compound & space group & case & method & result \\
\hline
orthorhombic intermetallic ZrNi$_5$Pt$_3$ & Imm2 & - & EAM (force field) & Voigt–Reuss–Hill shear modulus 52.20 GPa; E$_{Hill}$ 143.2 GPa; Γ-point frequency of the computational cell's topmost phonon branch 248.6 cm^-1; enthalpy of mixing ΔH$_{mix}$ from the I4/mmm end members ZrPt$_8$ and ZrNi$_8$ -113.3 meV atom⁻¹; Poisson's ratio (Hill) 0.371; speed of sound (longitudinal, polycrystalline) 4.322 km s⁻¹ \\
monoclinic copper zirconium telluride Cu$_2$ZrTe$_3$ & C2/m & (001) slab, film thickness 14.3 Å & DFT (PBEsol) & N(E) within ~0.2 eV of E$_F$ 0.103 states/eV per atom \\